compound, theory, remark, thermochemical threshold energy at 0 K [eV]
OH⁺ + GeCl₂(OH) + 2e⁻ fragmentation channel of gas-phase GeCl₂(OH)₂ under electron impact, B2GP-PLYP-D3(BJ)//ωB97X-D3(BJ), not checked against measurements, 17.18